Computed values

The band of the Mo-Cl stretch of Cl bonded to Mo (one mode per cell) at the reacting site after the step O-MoCl4* + AlMe3 → O-MoMeCl3* + AlMe2Cl (earlier: MoCl5 binds at O-H and loses Cl as HCl) on α-cristobalite SiO2(101) surface with 4.9 single silanol groups per nm² (supercell cross-section 1.6 nm²) was studied in r²SCAN+rVV10 (remark: the product may have lower forms), where its mean length of the bonds involved in the stretch equals 2.270 Å and its Cartesian interatomic force constant along the bond equals 13.0 eV/Å².